Computed values

α-cristobalite SiO2(101) with 4.9 F per nm², etch step (*O)2SiF2 + HF(g) + NH3(g) → (*O)SiF3 + *OH + NH3(g) (HF breaking the Si-O back bond, with NH3 as the proton's relay; once the site has reacted with 1 HF), 1.63 nm² cell | HSE06-D3(BJ)//r2SCAN+rVV10 | calculated band gap of the thin slab before the reaction step, including surface states 8.18 eV | highest occupied level of the slab relative to the vacuum level before reaction -10.2 eV | energy of the lowest unoccupied state of the initial slab, referenced to vacuum -2.02 eV | calculated thin-slab E_gap incl. surface states after reaction and desorption of any volatile product 7.94 eV | vacuum-aligned highest occupied level of the product slab, free of gaseous products -9.91 eV | vacuum-referenced energy of the slab's lowest unoccupied state after reaction and desorption of any volatile product -1.97 eV
amorphous Si3N4 with 4.3 F and 4.3 NH per nm², etch step (*N)2SiF2 + HF(g) + H2O(g) → (*N)SiF3 + *NH + H2O(g) (HF breaking the Si-N back bond, with H2O as the proton's relay; once the site has reacted with 1 HF), at the Si that starts bonded to F at 1.58, F at 1.58, N at 1.72 and N at 1.74 Å, whose 1.72 Å bond breaks, 1.16 nm² cell | HSE06-D3(BJ)//r2SCAN+rVV10 (remark: its edge-sharing tetrahedra may be unusually reactive; one patch of a glass that a learned potential made; one site of one small amorphous model; the surface is metastable, as it has a lower form) | calculated thin-slab E_gap incl. surface states after reaction and desorption of any volatile product 5.07 eV | vacuum-aligned highest occupied level of the product slab, free of gaseous products -6.73 eV | vacuum-referenced energy of the slab's lowest unoccupied state after reaction and desorption of any volatile product -1.66 eV